Calculated properties

At the ωB97X-D3(BJ) level, the product complex of the gas-phase protolysis IrF6 + CH3C(O)OH → Ir(CH3C(O)O)F5 + HF (quartet) shows a d(H–F) for the bond formed by the reaction of 0.95 Å and a Mayer bond index of the H-F bond that the reaction creates of 0.89.
At the ωB97X-D3(BJ) level, the reactant complex of the gas-phase protolysis NbCl2F3 + HCl → NbCl3F2 + HF (singlet) shows a d(H–F) for the bond formed by the reaction of 2.51 Å and a Mayer bond index of the H-F bond that the reaction creates of 0.00.
At the ωB97X-D3(BJ) level, the reactant complex of the gas-phase protolysis AlF3 + PH3 → Al(PH2)F2 + HF (singlet) shows a d(H–F) for the bond formed by the reaction of 3.68 Å and a Mayer bond index of the H-F bond that the reaction creates of 0.00.
At the ωB97X-D3(BJ) level, the RhF₆···CH₃OH precursor complex on the gas-phase protolysis pathway to Rh(CH₃O)F₅ + HF (quartet spin state) shows a d(H–F) for the bond formed by the reaction of 1.08 Å and a Mayer bond index of the H-F bond that the reaction creates of 0.60.